Simulation summary

r2SCAN+rVV10 predicts that Mg2GeSe4 (space group I-4) has a calculated density of 4.02 g/cm³, a formation energy ΔE_cp relative to the most competing phases of 66 meV atom⁻¹ and an energy of cohesion of 3.56 eV atom⁻¹.
r²SCAN predicts that Ba2CuScO4 (space group P4/mmm) has a calculated density of 5.47 g/cm³, a formation energy ΔE_cp relative to the most competing phases of -40 meV atom⁻¹ and an energy of cohesion of 5.70 eV atom⁻¹.
In experiments on MoB (I41/amd), the density is 8.65 g/cm³ (α). r²SCAN predicts that MoB (space group I4_1/amd) has a calculated density of 8.61 g/cm³, a formation energy ΔE_cp relative to the most competing phases of -82 meV atom⁻¹, an energy of cohesion of 6.44 eV atom⁻¹ and a total density of states (TDOS) at E_F of 0.31 per eV per atom.
r²SCAN gives YMnAl (space group Imma) a calculated density of 4.69 g/cm³, a formation energy ΔE_cp relative to the most competing phases of -14 meV atom⁻¹, an energy of cohesion of 4.04 eV atom⁻¹ and a total density of states (TDOS) at E_F of 0.80 per eV per atom.
r²SCAN gives shandite-type Ni3In2S2 a calculated density of 6.94 g/cm³, a formation energy ΔE_cp relative to the most competing phases of -66 meV atom⁻¹, an energy of cohesion of 4.01 eV atom⁻¹ and a total density of states (TDOS) at E_F of 0.42 per eV per atom.
r²SCAN predicts that Rb2InGe4As7 (space group Cm) (no spin) has a calculated density of 4.48 g/cm³ and an energy of cohesion of 3.09 eV atom⁻¹.
r2SCAN+U predicts that Lu16Cu15NbO48 (space group P-1) has a calculated density of 8.77 g/cm³ and a formation energy ΔE_cp relative to the most competing phases of 82 meV atom⁻¹.
r2SCAN+U+rVV10 predicts that Cr2Ta2O11 (space group R-3m) has a calculated density of 4.36 g/cm³.
r2SCAN+rVV10 predicts that IrS4 (space group P2_1/m) has a calculated density of 5.22 g/cm³, a formation energy ΔE_cp relative to the most competing phases of 60 meV atom⁻¹ and an energy of cohesion of 4.26 eV atom⁻¹.
r2SCAN+U+rVV10 predicts that Rb3FeCl5 (space group I422) has a calculated density of 3.05 g/cm³ and a formation energy ΔE_cp relative to the most competing phases of 15 meV atom⁻¹.
r²SCAN gives Pr2Pd3Al5 (space group Ibam) a calculated density of 6.29 g/cm³, a formation energy ΔE_cp relative to the most competing phases of 21 meV atom⁻¹ and a total density of states (TDOS) at E_F of 0.49 per eV per atom.
r²SCAN gives YMg2Cu9 (space group P6_3/mmc) a calculated density of 6.89 g/cm³, a formation energy ΔE_cp relative to the most competing phases of -9 meV atom⁻¹, an energy of cohesion of 3.72 eV atom⁻¹ and a total density of states (TDOS) at E_F of 0.39 per eV per atom.
LDA predicts that HfAl4C4 (space group P-3m1) has a calculated density of 5.44 g/cm³, a formation energy ΔE_cp relative to the most competing phases of 19 meV atom⁻¹ and a total density of states (TDOS) at E_F of 0.14 per eV per atom.
When ZnWO4 (P2/c) is measured, the density is 7.872 g/cm³ (wolframite, 298 K, X-ray diffraction). r²SCAN predicts that monoclinic ZnWO4 has a calculated density of 7.91 g/cm³, a formation energy ΔE_cp relative to the most competing phases of -53 meV atom⁻¹ and an energy of cohesion of 5.61 eV atom⁻¹.
r2SCAN+rVV10 gives Sc3SnO (space group P4/mbm) a calculated density of 5.12 g/cm³, a formation energy ΔE_cp relative to the most competing phases of 50 meV atom⁻¹, an energy of cohesion of 5.47 eV atom⁻¹ and a total density of states (TDOS) at E_F of 0.61 per eV per atom.
PBEsol predicts that Nb6Co7 mu phase has a calculated density of 9.36 g/cm³, a formation energy ΔE_cp relative to the most competing phases of 6 meV atom⁻¹ and a total density of states (TDOS) at E_F of 1.18 per eV per atom.